First-principles data

Formula & Case & Method & Remark & Result \\
\hline
bare Pt(111) & one impact of a neutral 6.8 eV Xe atom, incident at 45° from the normal, on a line that passes 1.17 Å from Pt at the top and 1.94 Å from Pt at the top, slab at 0 K, depths below the host's highest atom, negative above it & r2SCAN molecular dynamics & one trajectory, not a mean & distance from the projectile to its nearest atom (at 119.8 fs) 2.17 Å; distance from the projectile to its nearest atom (at 143.7 fs) 2.53 Å; distance from the projectile to its nearest atom (at 201.3 fs) 3.20 Å; distance from the projectile to its nearest atom (at 256.4 fs) 3.74 Å; distance from the projectile to its nearest atom (at 284.1 fs) 4.14 Å; distance from the projectile to its nearest atom (at 339.7 fs) 4.77 Å \\
(110) face of bare molybdenum & ordered monolayer of the phosphonic acid C12H24F3O3P (R-PO(OH)2 → RPO3H* + ½ H2, R = 12,12,12-trifluorododecyl) & rev-vdW-DF2 & this kind of calculation missed its lab check & packing density with the lowest energy per molecule (out of 3.58, 4.09 and 4.77) 4.77 molecules/nm² \\
Si-doped InP (F-43m, 7.3×10²⁰ cm⁻³, 3.7% of In sites substituted) & ordered neutral dopants, r2SCAN+rVV10 lattice parameters of the pristine host, spin-orbit coupling neglected & r2SCAN & not checked against measurements; the band is ill-defined at some k-points; the Fermi level is uncertain; the sampled k-points may miss some valleys & Fermi level above the conduction band edge 0.982 eV \\
amorphous SiO2 with 4.1 OH/nm² & reaction O-[C3H9Si]* + RuCp2 → O-Ru(C5H5)* + [C3H9Si]C5H5 (RuCp2 = bis(cyclopentadienyl)ruthenium) at a full inhibitor layer of (dimethylamino)trimethylsilane (bound by SiMe3(NMe2) + H* → SiC3H9* + C2H7N; 2.8 per nm²), less one molecule per cell,, slab cell with a surface area of 1.45 nm² & r2SCAN+rVV10 & not checked against measurements; a higher saddle may lie on the way; an unconfirmed saddle; one patch of a glass that a learned potential made; the slab has a lower form & transition-state energy (relative to the separated reactants) 3.25 eV; activation barrier (from the adsorbed state) 3.95 eV \\
isolated H⁰–B⁰ atom pair & lowest-energy state found, with respect to the isolated atoms & scalar-relativistic Hartree-Fock & not checked against measurements & interaction energy (0.6 Å apart) 12.07 eV; interaction energy (0.7 Å apart) 5.368 eV; interaction energy (0.8 Å apart) 1.483 eV; interaction energy (0.9 Å apart) -0.730 eV; interaction energy (1 Å apart) -1.924 eV \\
amorphous HfO2 with 6.7 OH per nm² & reaction HfCl4 → HfCl3* + Cl* at a full inhibitor layer of butylamine (bound by BuNH2 + OH* → C4H10N* + H2O; 4.2 per nm²), less one molecule per cell,, 1.19 nm² cell, gas at 10 Pa & transition-state theory on rev-vdW-DF2//r2SCAN+rVV10 & not checked against measurements; an unconfirmed saddle; one patch of a glass that a learned potential made; the product can fall back, so it assumes a further step that takes 1 s; with estimated vibrations & log10 of the net rate per site in s⁻¹, ignoring competing reactions (150 °C) -3.5; log10 of the net rate per site in s⁻¹, ignoring competing reactions (250 °C) -2.8; log10 of the net rate per site in s⁻¹, ignoring competing reactions (350 °C) -2.5 \\
Cl at the coincidence interface of Mo(110) with bcc Ta(110) & one solute atom per 0.63 nm², matched at 9:8 surface cells, rotated by 19.5°, Ta strained by 1.1% and 1.1% & PBEsol & not checked against measurements; an idealized interface, with no sites tried inside the Ta; an atom of the conductor has entered the other material & segregation energy from a substitutional site in bulk Mo (negative if bound) (most stable site) -1.65 eV \\
thermal ALD of MoSi2 on Si-terminated tetragonal MoSi2(112) using MoI4, SiCl4 and H2 in sequence & doses: 10 Pa for 2 s then 100 Pa for 10 s then 100 Pa for 10 s, with 5 s purges & a mean-field microkinetic model on optB88-vdW//rev-vdW-DF2 (worse than guessing on published processes) & this model missed its lab check; growth from the precursor alone may be false; no growth of MoSi2, with solid MoI2 favoured; that may be false, as this functional puts deposition too far uphill; not yet steady & net Mo growth per cycle (100 °C) 0.0053 atoms/nm²; net Si growth per cycle (100 °C) -0.0052 atoms/nm²; net Mo growth per cycle (200 °C) 0.019 atoms/nm²; net Si growth per cycle (200 °C) -0.019 atoms/nm² \\
NbCp(CO)3 adsorbed on Si-terminated NbSi2(10-12) & - & rev-vdW-DF2 & the surface itself rearranges & net Bader charge on the adsorbate -0.65 e; work function change on adsorption (one adsorbate per 2.05 nm²) -0.53 eV; highest harmonic wavenumber of the adsorbate 3158 cm-1 \\
bond scission of adsorbed Ta(C2H5)Cl4 that gives TaCl4* and C2H5* on the Al-terminated (110) surface of Al3Ta & - & harmonic transition-state theory on optB88-vdW//rev-vdW-DF2 & the same calculation in rev-vdW-DF2 missed its lab check on barriers; the program warned about an electronic state & log10 of the backward rate constant in s⁻¹ (300 °C, per site at unit coverages) 0.8 \\
isolated TiO2(001) slab of 6 cation layers cleaved from bulk anatase (I41/amd) & 2×2 cell, with 3 × (O replaced by 2 F) on each face per 57 Å² cell & r2SCAN+rVV10 & not checked against measurements & surface energy (mean of both faces, relative to the crystal and free HF and H2O at 0 K) -0.3 J/m2; energy change from the bare film (per O replaced by 2 F, taking up HF and giving off H2O, negative if favorable) -2.017 eV; magnitude of the difference between its faces' vacuum levels 0.00 eV; change in ionisation energy from the bare film (from the bulk band edge, mean of both faces) 1.76 eV \\
H/Al(111) with 4.8 H atoms nm⁻² adsorbed on the originally clean surface & A = 0.83 nm² per surface cell & rev-vdW-DF2//r2SCAN+rVV10 & a rebuilt layer, which a real surface needn't reach; r2SCAN+rVV10 missed its lab check on level shifts & work function 4.44 eV; change in work function from the unmodified surface 0.20 eV \\